According to r²SCAN, the CsCl-type RuAl(110) / about 10 Å of melt-quenched W2C / CsCl-type RuAl(110) junction (the lowest in energy of 3 small samples, listed from the bottom up, close-packed rows parallel) (remark: a learned potential made the glass) has a net charge per unit area of the bottom RuAl from Bader analysis of 1.1 e/nm², a net Bader charge of the W2C normalised by interface area of -2.5 e/nm² and a Bader net charge per unit area, upper RuAl of 1.4 e/nm².